DFT results

| formula | case | theory | remark | result |
|---|---|---|---|---|
| amorphous InGaZnO4 (cooled at 270 K/ps) | O atom (neighbours Ga at 1.93 Å (which has 6 O), Ga at 1.95 Å (5 O), In at 2.18 Å (5 O)), defect-free, quenched sample 1, 1 eV broadening, energy scale calibrated to ZnO's measured peak | r2SCAN with half a core hole | not checked against measurements; a learned potential made the glass | cross section at the 1st of 4 maxima in the O K-edge NEXAFS spectrum 0.72 Mb; cross section at the 2nd of 4 maxima in the O K-edge NEXAFS 0.91 Mb; σ_abs at the 3rd of 4 O K-edge peaks 1.13 Mb; O K-edge NEXAFS peak height (absolute cross section, 4th of 4 peaks) 0.45 Mb |
| amorphous phase of In-Ga-Zn-O with 3:1:2 cation stoichiometry | O atom (neighbours Ga at 1.82 Å (which has 4 O), In at 2.11 Å (5 O), Zn at 2.18 Å (4 O), In at 2.22 Å (6 O); 1.58 Å from the defect) at an O vacancy (charge +2; the missing O was bonded to 1 In, 2 Ga and 1 Zn; nearest metals Zn at 2.0 Å, In at 2.1 Å, Ga at 2.2 Å, Ga at 2.3 Å and In at 3.7 Å), smeared by 1 eV, energy axis anchored to the peak position measured for ZnO | r2SCAN with half a core hole | not checked against measurements; a learned potential made the glass; includes a lasting rearrangement of the glass | cross section at the 1st of 2 maxima in the O K-edge NEXAFS spectrum 1.16 Mb; cross section at the 2nd of 2 maxima in the O K-edge NEXAFS 0.91 Mb |
| amorphous-phase Ga₂O₃ | O atom (of a hydroxyl; neighbours Ga at 1.92 Å (which has 4 O), Ga at 1.93 Å (5 O); H at 0.968 Å; 0.97 Å from the defect) at interstitial H (charge +1; as a hydroxyl; nearest metals Ga at 2.5 Å, Ga at 2.6 Å, Ga at 2.9 Å, Ga at 3.0 Å and Ga at 3.3 Å), smeared by 1 eV, energy axis anchored to the peak position measured for ZnO | r2SCAN with half a core hole | not checked against measurements; a learned potential made the glass | cross section at the 1st of 2 maxima in the O K-edge NEXAFS spectrum 1.51 Mb; cross section at the 2nd of 2 maxima in the O K-edge NEXAFS 0.80 Mb |
| amorphous phase of In-Ga-Zn-O with 1:3:2 cation stoichiometry | O atom (neighbours Ga at 1.82 Å (which has 4 O), Zn at 2.03 Å (4 O), In at 2.13 Å (5 O), Zn at 2.37 Å (5 O)), defect-free melt-quenched model 4, after rearrangement to a lower-energy configuration, 1 eV broadening, energies calibrated against the measured peak of ZnO | LAK with a full core hole on r2SCAN geometries | not checked against measurements; a learned potential made the glass | cross section at the 1st of 3 maxima in the O K-edge NEXAFS spectrum 1.12 Mb; cross section at the 2nd of 3 maxima in the O K-edge NEXAFS 0.89 Mb; σ_abs at the 3rd of 3 O K-edge peaks 0.65 Mb |
| amorphous In-Ga-Zn oxide (In:Ga:Zn = 1:2:1) | O atom (neighbours Ga at 1.84 Å (which has 4 O), Ga at 1.93 Å (5 O), In at 2.10 Å (5 O), Zn at 2.30 Å (5 O)), defect-free, quenched sample 1, 1 eV broadening, energy scale calibrated to ZnO's measured peak | r2SCAN with half a core hole | not checked against measurements; a learned potential made the glass | cross section at the 1st of 2 maxima in the O K-edge NEXAFS spectrum 1.08 Mb; cross section at the 2nd of 2 maxima in the O K-edge NEXAFS 1.26 Mb |
| a-In-Ga-O (cation ratio In:Ga = 3:1) | O atom (neighbours In at 2.12 Å (which has 5 O), In at 2.17 Å (6 O), In at 2.17 Å (5 O)), defect-free quenched configuration #3, spectral broadening 1 eV, measured ZnO peak used as the energy calibration standard | r2SCAN with a full core hole | not checked against measurements; a learned potential made the glass | cross section at the 1st of 3 maxima in the O K-edge NEXAFS spectrum 1.32 Mb; cross section at the 2nd of 3 maxima in the O K-edge NEXAFS 0.69 Mb; σ_abs at the 3rd of 3 O K-edge peaks 0.62 Mb |
| amorphous phase of In-Ga-Zn-O with 1:1:4 cation stoichiometry | O atom (neighbours In at 2.05 Å (which has 4 O), In at 2.25 Å (6 O), In at 2.27 Å (6 O), Zn at 2.28 Å (4 O); 1.96 Å from the defect) at an O vacancy (charge +2; the missing O was bonded to 1 In and 3 Zn; nearest metals Zn at 1.9 Å, Zn at 2.1 Å, In at 2.2 Å, Zn at 2.5 Å and Zn at 3.6 Å), smeared by 1 eV, energy axis anchored to the peak position measured for ZnO | LAK with a full core hole on r2SCAN geometries | not checked against measurements; a learned potential made the glass | cross section at the 1st of 3 maxima in the O K-edge NEXAFS spectrum 0.98 Mb; cross section at the 2nd of 3 maxima in the O K-edge NEXAFS 0.88 Mb; σ_abs at the 3rd of 3 O K-edge peaks 0.60 Mb |
| amorphous phase of In-Ga-Zn-O with 1:1:2 cation stoichiometry | O atom (neighbours Ga at 1.83 Å (which has 4 O), Zn at 1.92 Å (4 O), Zn at 1.95 Å (4 O)), defect-free quenched configuration #4, spectral broadening 1 eV, measured ZnO peak used as the energy calibration standard | r2SCAN with half a core hole | not checked against measurements; a learned potential made the glass | cross section at the 1st of 2 maxima in the O K-edge NEXAFS spectrum 1.03 Mb; cross section at the 2nd of 2 maxima in the O K-edge NEXAFS 1.01 Mb |